At the r²SCAN level, Na<sub>3</sub>MgHP<sub>2</sub>O<sub>8</sub> (#2) shows an occupation n_1s per H atom of 0.4, a barycentre of the filled part of the H 1s band referenced to the valence band edge E<sub>v</sub> of -7.52 eV, an occupation n_3p per P atom of 1.1, a barycentre of the filled part of the P 3p band referenced to the valence band edge E<sub>v</sub> of -4.77 eV, an occupation n_2p per O atom of 5.1 and a barycentre of the filled part of the O 2p band referenced to the valence band edge E<sub>v</sub> of -2.53 eV.
According to r²SCAN, NaMg<sub>2</sub>RhH<sub>8</sub> (#164) has an energy above the convex hull of 36 meV per atom, a cohesion energy of 2.68 eV per atom and a density of 2.44 g/cm^3.
According to r²SCAN, BaPt<sub>5</sub>Ge<sub>3</sub> (#63) has a mean imaginary part of the interband dielectric function from 800 to 2500 nm of 31.
According to r²SCAN+rVV10, K<sub>7</sub>PaP<sub>4</sub> (#31) has an occupation n_3p per K atom of 6.0, a barycentre of the filled part of the K 3p band referenced to the valence band edge E<sub>v</sub> of -14.32 eV, an occupation n_6d per Pa atom of 3.3, an occupation n_5f per Pa atom of 1.5, a barycentre of the filled part of the Pa 5f band referenced to the valence band edge E<sub>v</sub> of -0.55 eV and an occupation n_3p per P atom of 4.3.
At the r²SCAN+rVV10 level, (H3O)Nd(SO4)2 (P21/c) shows a mean Bader charge on neodymium atoms of 2.37 e, a mean Bader charge on hydrogen atoms of 0.69 e, a mean Bader charge on sulfur atoms of 4.08 e and a mean Bader charge on oxygen atoms of -1.40 e.
At the r²SCAN+rVV10 level, Rb<sub>2</sub>SeCl<sub>4</sub> (#139) shows an energy above the convex hull of 44 meV per atom, a cohesion energy of 2.89 eV per atom and a density of 2.91 g/cm^3.
At the r²SCAN shifted to the HSE06 gap level, CsK2OsO4 (I-4m2) shows a calculated absorption onset energy minus bandgap of 0.94 eV, a direct absorption edge (α = 10 μm⁻¹) of 4.51 eV, a linear absorption coefficient (direct transitions, 589 nm) of 0.21 per μm and an ideal solar cell efficiency η (thickness L = 0.5 μm, direct absorption) of 4.4 %.
According to r²SCAN, Ca<sub>3</sub>Cu<sub>6</sub>Sn<sub>5</sub> (#71) has a mean Bader charge on calcium atoms of 1.37 e, a mean Bader charge on copper atoms of -0.34 e and a mean Bader charge on tin atoms of -0.42 e.
According to HSE06, ordered Rb<sub>0.6</sub>Na<sub>0.4</sub>I<sub>0.6</sub>Cl<sub>0.4</sub> (#139) has a calculated lowest direct bandgap of 4.74 eV, a calculated band gap in the presence of spin-orbit coupling of 4.41 eV and a calculated lowest direct bandgap including spin-orbit interaction of 4.41 eV.
At the r²SCAN level, Ni<sub>4</sub>Fe<sub>4</sub>PdS<sub>8</sub> (#216) shows an EFG V<sub>zz</sub> (Ni) of -1.48 ×10²¹ V/m², a Ni quadrupolar asymmetry parameter η<sub>Q</sub> of 0.53, a magnitude of the Ni quadrupole coupling constant of 5.78 MHz, a frequency of the uppermost Ni NQR line of 3.02 MHz, an EFG V<sub>zz</sub> (Fe) of 3.36 ×10²¹ V/m² and a Fe quadrupolar asymmetry parameter η<sub>Q</sub> of 0.16.
According to r²SCAN, the 121Sb Mössbauer spectrum of La<sub>2</sub>MgIr<sub>4</sub>Sb<sub>3</sub> (#115) has an average isomer shift relative to InSb of 2.69 mm/s.
At the r²SCAN level, TiPdZn (#189) shows a calculated bandgap energy of 0.00 eV.
According to r²SCAN, Hf<sub>6</sub>CrIn<sub>2</sub> (#189) has an EFG V<sub>zz</sub> (Cr) of 6.05 ×10²¹ V/m², a Cr quadrupolar asymmetry parameter η<sub>Q</sub> of 0.02, a magnitude of the Cr quadrupole coupling constant of 22.0 MHz, a frequency of the uppermost Cr NQR line of 11.0 MHz, an EFG V<sub>zz</sub> (In) of 17.0 ×10²¹ V/m² and an In quadrupolar asymmetry parameter η<sub>Q</sub> of 0.00.
At the r²SCAN+rVV10 level, BaEuZnTe3 (Cmcm) shows a plasma energy of 0.36 eV, an rms electron group velocity at E<sub>F</sub> of 1.70 ×10⁵ m/s, a minimum plasma energy ħω_p of 0.26 eV, a ħω_p (max) of 0.49 eV, a ρλ product along the best axis of 585 ×10⁻¹⁶ Ω m² and a degree of spin polarization of the current of 87 %.
According to r²SCAN, Sr<sub>3</sub>AtO<sub>7</sub> (#8) has a magnetization M of 0.09 Bohr magnetons per atom.
At the r²SCAN level, V<sub>5</sub>RuGe<sub>2</sub> (#115) shows a cell volume per atom of 13.2 A^3/atom.
According to r²SCAN, bcc magnesium metal has a ħω_p (intraband, unscreened) of 8.26 eV, a position of the lowest plasmon resonance of 10.90 eV, a plasmonic FOM (−Re ε/Im ε) at 633 nm of 4.1, an absorptance averaged over the solar spectrum in the opaque limit of 9 %, a VLT (10 nm film) of 26 % and a mean imaginary part of the interband dielectric function from 800 to 2500 nm of 59.
According to r²SCAN, La2Zn4AlGe3 (P-4m2) has a D(E<sub>F</sub>) of 0.25 per eV per atom.
At the r²SCAN level, NiRu<sub>5</sub>Al<sub>6</sub> (#71) shows a G-modulus of 114 GPa, a Young's modulus of 290 GPa, a Poisson ratio of 0.27, a density of 7.70 g/cm^3, a bulk modulus of 212 GPa and a universal anisotropy index A^U of 0.16.
At the HSE06 level, Na<sub>3</sub>LiTcO<sub>5</sub> (#2) shows a maximum absolute site-projected moment within Tc spheres of 0.50 Bohr magnetons and a maximum absolute site-projected moment within O spheres of 0.11 Bohr magnetons.
According to r²SCAN, YRhGa5 (P4/mmm) (remark: metallic, and in good metals electrons carry most of the heat) has a K/G of 1.83, a longitudinal sound velocity of 4.82 km/s, a transverse sound velocity of 2.71 km/s, a Debye sound velocity v<sub>D</sub> of 3.02 km/s, a characteristic Debye temperature Θ of 343 K and a κ<sub>min</sub> of 0.83 W m-1 K-1.
At the r²SCAN level, Gd2In (P63/mmc) shows a mean Bader charge on gadolinium atoms of 0.99 e and a mean Bader charge on indium atoms of -1.98 e.
At the r²SCAN level, La<sub>2</sub>PtAu<sub>3</sub> (#25) shows an optical absorption per unit volume of a small spherical particle in water between 400 and 700 nm of 19 μm²/μm³ and an optical absorption per unit volume of a small spherical particle in water between 700 and 1350 nm of 8.3 μm²/μm³.
According to r²SCAN+rVV10, LaPTe (#62) has an absorptance averaged over the solar spectrum in the opaque limit of 63 %, a VLT (10 nm film) of 37 %, a spectral width of the hyperbolic regime of 0.00 eV and a mean imaginary part of the interband dielectric function from 800 to 2500 nm of 4.9.
According to r²SCAN, SrCuSn<sub>2</sub> (#63) has a PDOS(E<sub>F</sub>) of strontium 4d orbitals per eV per atom of Sr of 0.32, a PDOS(E<sub>F</sub>) of copper 3d orbitals per eV per atom of Cu of 0.11, a PDOS(E<sub>F</sub>) of tin 5s orbitals per eV per atom of Sn of 0.048 and a PDOS(E<sub>F</sub>) of tin 5p orbitals per eV per atom of Sn of 0.36.
At the r²SCAN level, Sc2CoNiGa10 (P4/mmm) shows a magnitude of the Ni quadrupole coupling constant of 2.92 MHz and a frequency of the uppermost Ni NQR line of 1.46 MHz.
At the r²SCAN shifted to the HSE06 gap + SOC level, C<sub>2</sub>H<sub>6</sub>BiN<sub>9</sub>OS (#2) shows a n(589 nm) at 26° from the b axis of 1.88, an index of refraction at 36° to the a-axis for a wavelength of 589 nm of 2.03 and a refractive index (589 nm, 33° from c) of 2.53.
At the r²SCAN level, K<sub>2</sub>PaNbO<sub>6</sub> (#99) shows an energy above the convex hull of 9 meV per atom, a cohesion energy of 6.22 eV per atom, a density of 5.55 g/cm^3 and an E<sub>form</sub> (SOC) of -3.075 eV per atom.
At the r²SCAN+U level, FeTi<sub>3</sub>Sn<sub>2</sub>(PO<sub>4</sub>)<sub>6</sub> (#1) shows a mean Bader charge on iron atoms of 1.57 e, a mean Bader charge on titanium atoms of 2.50 e, a mean Bader charge on tin atoms of 1.54 e, a mean Bader charge on phosphorus atoms of 3.90 e and a mean Bader charge on oxygen atoms of -1.48 e.
According to r²SCAN, PtIn<sub>3</sub>Ga (#12) has a spectral width of the hyperbolic regime of 0.00 eV and a mean imaginary part of the interband dielectric function from 800 to 2500 nm of 60.
According to HSE06, RbCaBiBr<sub>6</sub> (#149) has a calculated lowest direct bandgap of 4.35 eV, a calculated band gap in the presence of spin-orbit coupling of 3.20 eV and a calculated lowest direct bandgap including spin-orbit interaction of 3.20 eV.
At the r²SCAN level, KCaPO<sub>4</sub> (#62) shows a nearest-neighbour bond length d(P–O) of 1.53 Å, a nearest-neighbour bond length d(Ca–O) of 2.45 Å and a nearest-neighbour bond length d(K–O) of 2.53 Å.